Simulation summary

freestanding (100)-oriented ZrO2 thin film 6 cation layers thick, cut from the ferroelectric orthorhombic Pca2_1 phase, polar axis c, 1×2 cell, bare, doped with 1 Ba for Zr and 1 O vacancy per 51 Å² cell, dopants in the outermost cation layer / r²SCAN+rVV10 (remark: not checked against measurements; the doped film is only metastable) / mean effective co-ordination number of barium: 4.3 / average bond length around barium: 2.620 angstrom / avg. Ba partial charge (Bader): 1.61 e / separation of the closest Ba–V_O pair: 1.98 angstrom / average change in the vectors between bonded atoms far from any dopant: 0.02 angstrom